Computed values

Within r2SCAN+rVV10, cesium tungstate in C2/m is found to have a heat of formation of -2.40 eV atom⁻¹.
BiHfNi in Pmma was studied in r2SCAN meta-GGA, where its heat of formation equals -0.39 eV atom⁻¹.
Al2MgSi2 in P-3m1 was studied in r2SCAN meta-GGA, where its heat of formation equals -0.02 eV atom⁻¹.
AgCrP2Se6 in C2 was studied in r2SCAN+rVV10, where its heat of formation equals -0.35 eV atom⁻¹.
BiMgNa in F-43m was studied in r2SCAN meta-GGA, where its heat of formation equals -0.46 eV atom⁻¹.
Within r2SCAN+U+rVV10, MoCl4 in P-1 is found to have a heat of formation of -1.03 eV atom⁻¹. When MoCl4 (phase not stated) is measured, the formation enthalpy is -476.7 kJ/mol (298 K).
Within r2SCANh, calcium metatantalate in R3 is found to have a heat of formation of -3.22 eV atom⁻¹.
Within r2SCAN meta-GGA, KO7V2Yb in C2 is found to have a heat of formation of -2.80 eV atom⁻¹.
Within r2SCAN+U, iron phosphate in P6_3 is found to have a heat of formation of -2.16 eV atom⁻¹. Measurements on FePO4 (phase not stated) find a formation enthalpy of -299.6 kcal/mol (298 K).
Within r2SCAN+U, Mn2NiO6Y in Immm is found to have a heat of formation of -2.26 eV atom⁻¹.
Within r2SCAN meta-GGA, B3MnMo2 in Cmcm is found to have a heat of formation of -0.48 eV atom⁻¹.
CoLiN2Sr2 in P4_2/mnm was studied in r2SCAN meta-GGA, where its heat of formation equals -0.66 eV atom⁻¹.